First-principles data

Hf4Zr2AlGa (Pmm2); PET-OMat-S (machine-learned potential); energy of mixing from Hf2ZrAl and Hf2ZrGa in the Pmm2 structure 3.656 meV/atom